compound  space group  case  theory  mean B 1s BE (with core hole) [eV]  ΔE<sub>B</sub> of B 1s (max − min over sites) [eV]
Cr<sub>2</sub>VBO<sub>6</sub>  Pna2<sub>1</sub>  element: B  r2SCAN, with a core hole  191.75  0.00